Computed values

* self-supporting (100)-cut sheet of tetragonal anatase (I41/amd) TiO2 made up of 8 layers of cations, 2×1 cell, with 10 H2O taken up on each face per 72 Å² cell: r2SCAN on r2SCAN+rVV10 geometries (remark: the same calculation in r2SCAN+rVV10 missed its lab check) surface energy (mean of both faces, relative to the crystal and free H2O at 0 K) -0.93 J/m2, energy change from the bare film (per H2O taken up, negative if favorable) -0.768 eV
* Si-alloyed polar Pca2₁ HfO2 with Si on 6.25% of cation sites, clamped to the polar phase's (001) plane at 0% biaxial strain, in its own lowest orientation, one quasi-random Hf30Si2O64 cell: DFT-LDA (remark: not checked against measurements) energy relative to the polar Pca21 film 0.0 meV per formula unit
* the reaction SiF3* → SiF2* + F* on W(110): RPBE//rev-vdW-DF2 activation barrier from the adsorbed reactant 0.60 eV
* vacant O site in amorphous In–Ga–Zn oxide (In:Ga:Zn = 4:2:3), 168-atom sample no. 6, Fermi level at the conduction band minimum, against ½O2: HSE06 hybrid DFT (remark: a learned potential made the glass; not checked against measurements) formation energy at the most stable site (charge 0) 2.40 eV
* amorphous InGaZnO4, O atom (bonded to 2 In and 1 Zn; 3.03 Å from the defect) at interstitial H (charge -1; as H on metal; nearest metals Zn at 1.7 Å, Zn at 1.7 Å, In at 2.6 Å, Ga at 3.3 Å and Zn at 3.3 Å): LAK on r2SCAN geometries (remark: such values missed their lab check; a learned potential made the glass; usually not the lowest form at this charge) quadrupole coupling C_Q of ¹⁷O 4.87 MHz
* *CH3CHCHC(CH3)O → *CH3CCHC(CH3)O + *H on the Al/Sc-terminated Al3Sc(111) facet: harmonic transition-state theory on optB88-vdW//rev-vdW-DF2 (remark: the same calculation in rev-vdW-DF2 missed its lab check on barriers) log10 of the forward rate constant in s⁻¹ (200 °C) 5.0, log10 of the forward rate constant in s⁻¹ (300 °C) 6.5, log10 of the forward rate constant in s⁻¹ (400 °C) 7.5, log10 of the backward rate constant in s⁻¹ (300 °C, per site at unit coverages) 3.9, log10 of the reaction probability per collision from the gas (300 °C) 0.0
* bare Ru(0001) surface, reaction HfCp(NMe2)3 → C11H22HfN3* + H* (by C-H scission; HfCp(NMe2)3 = (cyclopentadienyl)tris(dimethylamido)hafnium) at a full inhibitor layer of HCOOH (bound by HCOOH → CHO2* + ½ H2; 7.6 per nm²), less one molecule per cell,, 1.57 nm² cell, gas at 10 Pa: transition-state theory on optB88-vdW//r2SCAN+rVV10 (remark: not checked against measurements; a product has no bond to the surface, and might desorb; an unconfirmed saddle; the inhibitors move aside, over an unknown barrier; with estimated vibrations) log10 of the reverse rate constant in s⁻¹ (250 °C) 11.6
* an isolated pair of neutral Sb and Ir atoms, lowest electronic state found, head-on collision, by centre-of-mass energy: scalar-relativistic MP2 (remark: not checked against measurements; lacks spin-orbit coupling, which matters here) distance of closest approach (at 1 eV) 1.853 Å, distance of closest approach (at 3 eV) 1.802 Å, distance of closest approach (at 10 eV) 1.681 Å, distance of closest approach (at 30 eV) 1.507 Å, distance of closest approach (at 100 eV) 1.259 Å, distance of closest approach (at 300 eV) 1.010 Å
* solid phase of Re(CO)5Br, molecular crystal, space group Pnma, 4 formula units per primitive cell: r2SCAN+rVV10//rev-vdW-DF2 (remark: the same calculation in rev-vdW-DF2 missed its lab check on differences between like compounds; melting and decomposition are ignored) log10 of the vapor pressure in Pa (0 °C) -2.6, log10 of the vapor pressure in Pa (25 °C) -1.0, log10 of the vapor pressure in Pa (50 °C) 0.3, log10 of the vapor pressure in Pa (100 °C) 2.3, sublimation temperature at a vapor pressure of 1 Torr 367 K
* tetragonal polymorph of HfO2 (P42/nmc) with 6.25% of its cation sites taken by La and 6.25% by Ta, clamped to the polar phase's (001) plane at -2% biaxial strain, in its own lowest orientation, one quasi-random Hf28La2Ta2O64 cell: r2SCAN+rVV10 (remark: not checked against measurements; the tetragonal cell is distorted, and is tetragonal only on average) shortest edge of the pseudocubic cell 4.957 Å, middle edge of the pseudocubic cell 5.150 Å, longest edge of the pseudocubic cell 5.295 Å
* bare monoclinic HfO2(-111), N atom (in C2H6N; bonded to 2 C, and to 2 Hf of the surface) of the adsorbed product of the step SiMe3(NMe2) → SiMe3* + NMe2*, coverage 0.76 per nm²: r2SCAN on r2SCAN+rVV10 geometries (remark: the product may have lower forms) Bader charge of N (ground state) -1.26 e, Bader charge of N (with the core hole, counting its charge) -1.19 e, adsorbate's gain of Bader electrons with the core hole (which overstates the charge transfer) 0.30
* CH3Br* → CH3* + Br* on Mo(110): rev-vdW-DF2 C-Br distance in the transition state (breaking bond) 2.53 Å, magnitude of the transition state's imaginary frequency (rigid slab) 267 cm-1, net Bader charge on the adsorbate in the transition state -0.45 e, zero-point correction to the forward barrier -0.08 eV
* Si(100)-(2×1), with one F on each dimer atom, etch step F2(g) → F (on a further Si and a further Si) + F (on the site's neighbour Si), with the surface's Si-Si parted (the first reaction of F2 near the Si-Si dimer bond of (*O)2(*SiF)SiF; O inserted in two of its back bonds), 1.18 nm² cell: transition-state theory on HSE06-D3(BJ)//r2SCAN+rVV10 (remark: r2SCAN+rVV10 missed its lab check on barriers; another bond may react more easily) log10 of the rate of crossing the barrier in s⁻¹ (from the gas at 1 Torr, per free site, 25 °C) 1.0, log10 of the rate of crossing the barrier in s⁻¹ (from the gas at 1 Torr, per free site, 250 °C) 2.1, log10 of the rate of crossing the barrier in s⁻¹ (from the gas at 1 Torr, per free site, 600 °C) 2.8
* amorphous SiO2 surface with an OH density of 4.1 nm⁻², tricarbonyl(trimethylenemethane)ruthenium adsorbed on a full inhibitor layer of acetic acid (bound by AcOH + OH* → C2H3O2* + H2O; 3.4 per nm²), 1.45 nm² cell: transition-state theory on HSE06-D3(BJ)//r2SCAN+rVV10 (remark: not checked against measurements; one patch of a glass that a learned potential made; the slab has a lower form; with estimated vibrations) Arrhenius activation energy of molecular desorption (250 °C) 0.53 eV, log10 of the rate constant of molecular desorption in s⁻¹ (150 °C) 11.2, log10 of the rate constant of molecular desorption in s⁻¹ (250 °C) 12.4
* gaseous SiH3(OH), name: silanol: B2GP-PLYP-D3(BJ)//ωB97X-D3(BJ) (remark: not checked against measurements) vertical ionization energy 11.65 eV, adiabatic ionization energy 10.83 eV
* Co substituting for Al at the Σ3 (112)[1-10] symmetric tilt grain boundary in CsCl-type RuAl, 1.15 solute atoms per nm²: DFT (PBEsol) (remark: not checked against measurements) segregation energy from the same sort of site in bulk RuAl (negative if bound) (most stable site) -0.55 eV
* the aqueous cleavage of the Ge-Si bond of Ge(SiH3)2(OH)-SiH3 (a cluster model of SiGe) by F⁻, 3 further explicit waters, etchant at 1 mol/L, associative path: ωB97M-V/C-PCM//B3LYP-D4 (remark: this method missed its lab check; no saddle was found, so a constrained structure stands in for it) Gibbs energy of the first transition state relative to the separated reactants (Ge-F forms, 25 °C) 59.5 kJ/mol
* amorphous In-Ga-Zn oxide (In:Ga:Zn = 5:1:3), In atom (neighbours O at 2.11, 2.17, 2.17, 2.18, 2.29 and 2.32 Å; nearest metal Zn at 3.25 Å; 5.1 Å from the defect) at an O vacancy (charge +1; the missing O was bonded to 3 In and 1 Zn; nearest metals In at 1.9 Å, In at 2.1 Å, In at 2.7 Å, Zn at 2.7 Å and In at 3.6 Å): HSE06 on r2SCAN geometries (remark: a learned potential made the glass; it may ionize in a larger cell; this form is never the stable one in HSE06) net s spin on the atom (in its PAW sphere) 0.003 electrons, net p spin on the atom (in its PAW sphere) 0.001 electrons, net d spin on the atom (in its PAW sphere) 0.001 electrons
* product complex of the vapor-phase ligand redistribution TiBr4 + AlCl3 → TiBr3Cl + AlBrCl2, singlet: ωB97M-V//ωB97X-D3(BJ) (remark: not checked against measurements) enthalpy at 298 K relative to the separated reactants -51.0 kJ/mol
* InAs (F-43m) with Si on 3.12% of the In sites (5.6×10²⁰ cm⁻³), periodic array of neutral dopants, at the undoped r2SCAN+rVV10 lattice, no spin-orbit coupling: LAK on r2SCAN geometries (remark: not checked against measurements; the sampled k-points may miss some valleys) Fermi level above the conduction band edge (undoped host with as many electrons in jellium) 1.182 eV
* the gas-phase dissociative electron attachment e⁻ + Ge(OMe)4 → Ge(OMe)3⁻ + OCH3: B2GP-PLYP-D3(BJ)//ωB97X-D3(BJ) (remark: not checked against measurements) thermochemical threshold energy at 0 K 1.44 eV
* reactant-complex minimum on the gas-phase potential energy surface for the oxidative addition RhCl(CO)2 + SiH2Cl2 → RhH(SiHCl2)Cl(CO)2, singlet: ωB97X-D3(BJ) Si-H distance (bond that the reaction breaks) 1.46 Å, Si-H Mayer bond order (bond that the reaction breaks) 0.95, Rh-Si distance (bond that the reaction forms) 3.61 Å, Rh-Si Mayer bond order (bond that the reaction forms) 0.00, Rh-H distance (bond that the reaction forms) 3.97 Å, Rh-H Mayer bond order (bond that the reaction forms) 0.00
* a-InGaO (In:Ga = 3:1), O atom (bonded to 3 In and 1 Ga at 1.93 to 2.22 Å), defect-free, quenched sample 3: r2SCAN with semicore states (remark: such values missed their lab check; a learned potential made the glass) quadrupole coupling C_Q of ¹⁷O -3.57 MHz
* gas-phase dissociation CoCp(CO)(PH3) → CoCp(PH3) + CO: r2SCAN-D4//ωB97X-D3(BJ) (remark: not checked against measurements) bond dissociation energy at 0 K 1.99 eV